Simulation summary

tetragonal PtRh$_{3}$ [P4/mmm] by TPSS => E$_{form}$ -0.02 eV/atom
tetragonal LaTaPO [P4/nmm] by MACE-MPA-0 (machine-learned potential) => E$_{form}$ -1.97 eV/atom